[DFT (LDA)] ScAlN2 (Cm) (remark: doubtful: it relaxed to a cell whose proportions differ from the given one's by over 8%): hole effective mass m_h* harmonically averaged over directions = 0.514 m₀, mixing enthalpy with respect to P63mc AlN and P63mc ScN = 119.0 meV/atom
[PET-OMat-S (machine-learned potential)] VTaNbC3 (Imm2): softest optical mode frequency at q = 0 (negative if unstable) = 130.1 cm⁻¹
[DFT (PBEsol)] L10 PdPt (P4/mmm), (101) surface, 11.2 Å film: mean nearest-neighbor separation = 2.728 Å, extent of the slab's atomic coordinates along the surface normal = 9.057 Å, shortest interatomic contact = 2.709 Å
[Stillinger-Weber (force field)] Cd6Se5S (P31m): bulk elastic modulus = 55 GPa
[DFT (PBE)] TaNbP2 (Cm), (010) surface, 6.7 Å film: E_surf = 2.6 J/m²
[DFT (PBEsol)] IrCuAl2 (P4/mmm): bulk elastic modulus = 181 GPa
[DFT (PBE)] NiAl (R-3m), (10-10)-oriented surface, 5.5 Å thick film: average DOS within approximately ±0.2 eV of the Fermi level = 0.737 states/eV per atom
[PBE+D3(BJ)] WNbS2Se2 (P-6m2): average DOS within approximately ±0.4 eV of the Fermi level = 0.397 states/eV per atom
[r2SCAN+D3(BJ)] KO3Cl phase II, point defect V(Cl)×, 45-atom supercell, referenced to the pure elements (remark: doubtful: it includes the strain energy of another functional's geometry): ΔE_f = 1.7 eV
[DFT (r2SCAN)] ScAl3N4 (Pm-3m): computed maximum gap around the Fermi energy = 2.581 eV, computed electronic gap between occupied and empty levels = 2.581 eV
[HSEsol] Hf2ZrTiO8 (P-42m): computed maximum gap around the Fermi energy = 5.135 eV, computed electronic gap between occupied and empty levels = 5.135 eV
[DFT (PBEsol)] TaWMoP3 (P3m1), neutral W vacancy, 24-atom cell, from the pure elements: ΔE_f = 2.2 eV
[GFN1-xTB (tight binding)] SnGeSi14 (Cm): V/N = 23 Å3/atom
[DFT (LDA)] rocksalt CsCl (Fm-3m), point defect Ba(Cs), site fraction 1/16: ΔE_sub = 0.5 eV
[DFT (PBE)] Hg2Zn2Se2TeS (R3m): formation energy = -0.4 eV/atom
[HSE06@PBE] In2GaAlN4 (P3m1), (11-20) surface, 8.4 Å film: electron affinity = 4.4 eV